Crystal, Space group, Theory, Remark, ΔH_mix relative to Tl₃AsSe₃ (R3m) and Tl₃AsS₃ (R3m) [meV per atom]
Tl₃AsSeS₂, "Cm, No. 8", DFT-PBE, doubtful: the cell and its end members may not have kept one structure, 0.605